Computed values

In2GaNSb2 (space group #156), biaxially strained by +1.5% in the (11-20) plane; PBEsol; e-ph coupling constant 0.522; electron mean free path at 300 K 4.652 nm
Ta3Mo5 (space group Fmmm); r²SCAN; e-ph coupling constant 0.257; electron mean free path at 300 K 17.08 nm
Au4Al (space group #12), in the unit cell of Zn4Al; PBEsol; e-ph coupling constant 0.309; electron mean free path at 300 K 17.19 nm
Pd2B (space group #12); PBEsol; e-ph coupling constant 0.397; electron mean free path at 300 K 7.615 nm
NbV2C (space group #63); r²SCAN; e-ph coupling constant 0.244; electron mean free path at 300 K 8.822 nm
LaYPdGa (space group #38); r²SCAN; e-ph coupling constant 0.596; electron mean free path at 300 K 2.932 nm
fluorite-type LaH2, biaxially strained by +2% in the (110) plane; r²SCAN; e-ph coupling constant 0.274; electron mean free path at 300 K 7.545 nm
TiPdAg2 (space group Pmmn); r²SCAN; e-ph coupling constant 0.364; electron mean free path at 300 K 5.319 nm
cubic Laves phase Be2Cu; r²SCAN; e-ph coupling constant 0.171; electron mean free path at 300 K 30.30 nm
HfNbPd4 (space group #47), in the unit cell of TaNbPd4; PBEsol; e-ph coupling constant 0.367; electron mean free path at 300 K 7.676 nm
Nb3B4 (space group #71); r²SCAN; e-ph coupling constant 0.347; electron mean free path at 300 K 11.39 nm
W3Ti (space group Fm-3m); r²SCAN; e-ph coupling constant 0.369; electron mean free path at 300 K 9.403 nm
TaP2 (space group #71); PBEsol (remark: doubtful); e-ph coupling constant 0.130; electron mean free path at 300 K 18.93 nm
Heusler MgNi2In; PBEsol; e-ph coupling constant 0.244; electron mean free path at 300 K 15.44 nm
HfTa2NbC4 (space group #47), in the unit cell of VTa2NbC4; PBEsol; e-ph coupling constant 0.596; electron mean free path at 300 K 6.254 nm
WP2 (space group C2/m), +5.4% shear strain between [100] and [010]; PBEsol; e-ph coupling constant 0.332; electron mean free path at 300 K 6.084 nm